Computed values

Task: estimate the PBEsol result for the monoclinic Pd8VTi2(001) surface (space group No. 12) (11.9 Å thick film).
Answer: mean NN distance 2.593 Å, geometric slab thickness excluding atomic radii 10.98 Å and shortest interatomic distance 2.487 Å

Q: What does HSE06 give for the orthorhombic BeSiN2(100) surface (space group No. 33) (7.5 Å thick film)?
A: The E_vac − E_CBM is 2.64 eV.

Task: estimate the PBEsol result for a neutral In-on-Ir antisite in Ti2Ir2In (space group P4/mbm) (40-atom cell).
Answer: density of states within about 0.4 eV of the Fermi energy 0.585 states/eV per atom

Task: estimate the HSE06 result for a neutral P monovacancy in hexagonal BaLiP (space group No. 187) (54-atom supercell, referenced to the pure elements) (remark: doubtful: it includes the strain energy of another functional's geometry).
Answer: ΔE_f 3.79 eV

Task: estimate the SOGGA result for neutral antisite Zn on the Ti sublattice (site 2 of 5) in tetragonal Ga3ZnTi12 (space group No. 123) (32-atom simulation cell).
Answer: density of states within about 0.4 eV of the Fermi energy 1.107 states/eV per atom

Task: estimate the PBEsol result for the orthorhombic NbSi2C3(010) surface (space group No. 44) (9.7 Å thick film).
Answer: density of states within about 0.2 eV of the Fermi energy 0.271 states/eV per atom

Q: What does BEEF-vdW give for the hexagonal Fe6SiGe2(10-10) surface (space group No. 189) (22.3 Å thick film)?
A: The electron work function is 4.79 eV.

Q: What does r2SCAN give for Bi incorporated on the Co sublattice in hexagonal CoTiSi (space group No. 189) (1/9 substitution)?
A: The density of states within about 0.4 eV of the Fermi energy is 0.630 states/eV per atom.

Task: estimate the HSE06 result for Ni incorporated on the Pt sublattice (site 5 of 6) in monoclinic Pd4Pt6Si5 (space group No. 5) (1/12 substitution).
Answer: density of states within about 0.4 eV of the Fermi energy 0.279 states/eV per atom

Task: estimate the r2SCAN result for orthorhombic ScLaC (space group No. 59).
Answer: a-axis lattice constant 3.562 Å, cell length b 4.623 Å and c-axis lattice parameter 8.505 Å

Task: estimate the r2SCAN+SOC result for RbK2P (space group Fm-3m).
Answer: enthalpy of formation -0.31 eV per atom

Task: estimate the PET-OMat-S (machine-learned potential) result for Hg incorporated on the Al sublattice in tetragonal Al2Co3Mn (space group No. 123) (1/8 substitution).
Answer: energy of substitution 2.99 eV

Q: What does HSE06 give for monoclinic AuK2IBr4 (space group No. 12)?
A: The mean nearest-neighbor distance d_NN(I) is 3.467 Å and the mean nearest-neighbor distance d_NN(Br) is 2.470 Å.

Q: What does r2SCAN+D3(BJ) give for a sheet of Hf3S5Te (space group P31m) (4 layers)?
A: The energy of cleavage is 0.31 J m⁻².

Task: estimate the HSE12s result for Sc incorporated on the W sublattice in orthorhombic Ti2WO6 (space group No. 21) (1/4 substitution).
Answer: net spin magnetization integrated over the cell 5 μ_B and largest local spin magnetic moment μ_spin 0.636 μ_B

Q: What does r2SCAN+rVV10 give for a neutral Cr vacancy in CrNi6Sb (space group P4/mmm) (32-atom cell, from the pure elements) (remark: doubtful: it includes the strain energy of another functional's geometry)?
A: The ΔE_f is 1.78 eV.